Calculated properties

Crystal  Case  Functional  Remark  Principal ⁶⁹Ga hyperfine value (smallest in size) [MHz]  Principal ⁶⁹Ga hyperfine value (middle in size) [MHz]  Principal ⁶⁹Ga hyperfine value (largest in size) [MHz]
wurtzite gallium mononitride  Pt<sub>Ga</sub> center, charge 0, spin 3/2, about C3v symmetry, nucleus: Ga with 4 N at 1.94 to 1.95 Å, 6.38 Å from the atom with the most spin, mean of 6 alike  DFT-HSE06  the isotropic part lacks core polarization  1.13  1.19  1.79